- SnSi3O8 (Cmmm, #65): QSGW computed bandgap 7.1 eV